According to SevenNet-0 (machine-learned potential), MgIrZn [No. 74] has a formation energy per atom of -0.36 eV per atom.